r2SCAN+rVV10 predicts that an AcBbA BcCaB-stacked α-In₂Se₃ bilayer with the fourfold-coordinated sides facing inward (at +2% biaxial strain, sites lettered from the bottom, anions in capitals) (remark: not checked against measurements; a layer's own planes slip at some shifts, so it may keep its form only by symmetry) has an interlayer separation measured between the facing planes of atoms of 3.085 Å, a dipole potential step (upper vacuum relative to lower vacuum) of 10.1 mV, an ω_shear (rigid layers) of 12.7 1/cm, an ω_LBM (rigid layers) of 21.4 1/cm, a site-averaged interlayer electrostatic potential difference φ_upper − φ_lower of 9.1 mV and an interlayer electron transfer (bottom to top) of 0.20 ×10¹² cm⁻².

PBEsol predicts that the perovskite phase of SrTiO₃ ((111) film at +0.5% biaxial strain, space group Cc, pseudocubic axes a ≤ b ≤ c) (remark: not checked against measurements; functionals disagree on how polar it is; the cell is polar, so this may be a frozen ferroelectric's response; its symmetry isn't settled; omits the quantum motion that keeps real SrTiO3 non-polar) has a formal-charge ionic polarization of 15.7 μC/cm².

rev-vdW-DF2 gives Ti(CH3C(CH2)CH3)F3 adsorbed on Al-terminated γ-TiAl(110) a total net Bader charge summed over the adsorbate atoms of -1.86 e, a change in work function due to adsorption of one adsorbate per 1.37 nm² of -0.03 eV and a harmonic ν_max of the adsorbate of 3021 1/cm.

HSE06//r2SCAN+rVV10 predicts that the removal of one surface atom as SiH4(g) on clean p(2×2)-reconstructed Si(100) surface with asymmetric (buckled) dimers after uptake of 6.8 H atoms/nm² (1.18 nm² cell) (remark: not checked against measurements; an upper bound) has an E_rem, lowest value among the sites found, any ligands sourced from the surface of 5.97 eV.

r2SCAN+rVV10 gives tetragonal (P42/nmc) Hf0.5Zr0.5O2 with Ba on 3.12% of the cation sites and compensating vacancies on 1.56% of the O sites (clamped to the polar phase's (111) plane at -3% biaxial strain, in its own lowest orientation, one quasi-random Zr16Hf15BaO63 cell) (remark: this method missed its lab check; the tetragonal cell is distorted, and is tetragonal only on average) a direction-averaged clamped-strain static permittivity of 28.9, a clamped out-of-plane static dielectric constant, with the fourfold axis tilted about 55° from the normal of 34.5, a lowest principal clamped static permittivity ε^S of 17.4, a second-largest principal static permittivity at constant strain of 28.7 and a highest principal component of the static clamped-strain permittivity of 40.7.

r2SCAN+rVV10 gives Sn_3/NH-TiN(111) (full NH layer on the next N sites) (lowest form found, unreacted with the surface) (remark: this method missed its lab check; an idealized termination) a cluster binding energy per atom vs. separated adatoms on the surface (positive = bound) of -0.22 eV, a dissociation energy for loss of one atom as an isolated adatom of -0.10 eV and an E_bind per atom, free-atom reference (positive = stable) of 2.25 eV.

RPBE-D3//r2SCAN+rVV10 predicts that GaMe3 adsorbed on hydroxylated wurtzite ZnO(0001), with 5.6 bridging OH per nm² (coverage 0.92 per nm², intact) (remark: not checked against measurements; the slab has an unscreened polarization field; at best metastable, as a reacted form is lower in r2SCAN+rVV10; a bond of the surface opens) has an adsorbate binding energy Eb (more negative = stronger binding) of -1.56 eV.

HSE06 gives H at an interstitial site in amorphous In-Ga oxide (In:Ga = 3:1 at. ratio) (mean over sites) (remark: a learned potential made the glass; not checked against measurements; leaves out levels buried in the valence band, so may be too shallow; some of its traps are shallow in r2SCAN, and may ionise in a larger cell) a filled Kohn-Sham defect level relative to the conduction band minimum (charge -1, as a hydroxyl beside two trapped electrons) of -0.66 eV.

r2SCAN+rVV10 gives the reaction O-H* + Ir(EtCp)(cod) → O-Ir(cod)* + EtCpH (first ligand exchange; cod = 1,5-cyclooctadiene) on alpha-cristobalite SiO₂ (101) surface, single silanol coverage 4.9 /nm² (1.63 nm² cell) (remark: this method missed its lab check on barriers; the saddle may be that of another motion) an activation barrier relative to the adsorbed state of 1.41 eV, a ΔE‡ measured from the infinitely separated reactants of 0.47 eV, a reverse barrier from the adsorbed products of 0.54 eV and a maximum uphill energy along the full pathway through desorption, from any state to any later one of 2.45 eV.

r2SCAN on HSE06 geometries gives Ge on Si's site next to a vacancy of N in β-Si3N4 (space group P63/m) (charge 0, spin 1/2, on the N site with 3 Si at a mean 1.73 Å, about Cs symmetry, nucleus: N with 3 Si at 1.71 to 1.72 Å, 4.69 Å from the atom with the most spin) (remark: in a test radical the isotropic part was over 25% off the all-electron value) a ¹⁴N Fermi contact hyperfine constant of 25.8 MHz and an axial part b of the ¹⁴N hyperfine interaction (A∥ = a_iso + 2b) of 4.44 MHz.

PBEsol gives zinc blende GaN with Ca on 25% of the cation sites and Si on 25% of the cation sites (stress-free, one quasi-random Ga24Ca12Si12N48 cell) (remark: not checked against measurements) an E − Ewz of 73.4 meV per formula unit.

HISS gives the point defect Irᵢ in monoclinic hafnium dioxide (space group P2₁/c) (net spin 1 μB at charge 0 and 0 μB at charge -1, in a metastable form at charge 0) (remark: one charge is never the lowest (negative U); such values missed their lab check) a 0 K emission peak width (FWHM) for capture of a CBM electron by the 0 charge state of 0.53 eV.